DFT results

Compound & Space group & System & Theory & Remark & Result \\
\hline
Ag$_{2}$GeSe$_{2}$Te & Cmc2$_{1}$ & - & DFT (PBEsol) & - & bulk modulus 52 GPa \\
Zr$_{2}$TaB$_{6}$ & P6/mmm & - & DFT (PBEsol) & - & second-order elastic constant C$_{33}$ 442.2 GPa; second-order elastic constant C$_{44}$ 258.8 GPa; Poisson's ratio from the Hill-averaged bulk and shear moduli 0.171; v$_{L}$ (polycrystal) 8.421 km s⁻¹; S-wave velocity of the polycrystalline material 5.307 km s⁻¹; Debye temperature Θ$_{D}$ from the average sound velocity 815.9 K \\
MgCu$_{4}$Tl & F$\bar{4}$3m & - & r2SCAN+SOC & - & N(E) within ~0.2 eV of E$_{F}$ 0.401 states/eV per atom \\
YAgAs & P63/mmc & - & hybrid DFT (HSE06) & without LO-TO splitting & highest Γ-point phonon frequency 203 cm^-1 \\
Mo2SSeTe2 & R3m & - & r2SCAN+rVV10+SOC & - & reciprocal of the direction-averaged inverse hole effective mass 1.064 m₀ \\
CsMgZnBO$_{3}$Br$_{2}$ & R3 & - & PBE0 & - & second-order elastic constant C$_{33}$ 35.66 GPa; second-order elastic constant C$_{44}$ 6.63 GPa; Poisson's ratio from the Hill-averaged bulk and shear moduli 0.329; v$_{L}$ (polycrystal) 4.027 km s⁻¹; S-wave velocity of the polycrystalline material 2.032 km s⁻¹; Debye temperature Θ$_{D}$ from the average sound velocity 230.8 K \\
RuPtO$_{4}$ & Cmmm & biaxial ε$_{∥}$ = +2.4%, (001) plane & MS1 & - & N(E) within ~0.2 eV of E$_{F}$ 0.556 states/eV per atom; strain-induced change in total energy 14.73 meV per atom; average in-plane stress (tensile positive) 9.251 GPa \\
isoferroplatinum (FePt$_{3}$) & - & biaxial ε$_{∥}$ = -0.8%, (001) plane & MEAM (force field) & not the ground state; without LO-TO splitting & highest Γ-point phonon frequency 218 cm^-1 \\